First-principles data

monoclinic ordered MoS1.5Te0.5 (C2/m), sheet, 1 monolayer by HSE06+D3 => calculated smallest direct gap 2.052 eV